First-principles data

[r2SCAN] GaAlPSb (Pmm2): atomic volume = 24.5 Å3/atom
[LDA] TiWNbC₂ (R3m): electronic density of states near the Fermi level (within about 0.2 eV) = 0.388 states/eV per atom